When GaAsSiSe in P3m1 is calculated with PBEsol+D3, the computed VBM–CBM gap is 0.6 eV. When CsKZrF6 in P312 (-3% biaxial strain in the (10-10) plane) is calculated with PET-MAD-S 1.6 (machine-learned potential), the elastic strain energy is 2.142 meV per atom and the direction-averaged in-plane stress σip (positive for tension) is -0.546 GPa. When AgNaCdSiS4 in I-4 (on the lattice of AgCuCdSiS4) is calculated with HSE06, the lowest zone-center optical phonon frequency (negative if imaginary) is 17.40 cm^-1. When Ga2ScAsS3 in Cm is calculated with DSH, the computed VBM–CBM gap is 2.3 eV. We ran PBEsol+DMFT on Mn3ZnC in Pm-3m (-2.4% biaxial strain in the (110) plane) and found that its maximum dynamically screened moment of a d shell in the paramagnetic state is 2.514 μ_B and its largest unscreened (instantaneous) d-shell local moment is 2.972 μ_B. When AgLa2C3O9F in P-6m2 is calculated with LDA, the enthalpy of formation is -2.4 eV per atom. When MgCd3F8 in Immm is calculated with TPSSh (remark: doubtful: it includes the strain energy of another functional's geometry), the enthalpy of mixing ΔH_mix from the P42/mnm end members MgF2 and CdF2 is 20.08 meV per atom. When CaAg2GaS4 in I-42m is calculated with HSE06, the electronic density of states near the Fermi level (within about 0.2 eV) is 0.246 states/eV per atom.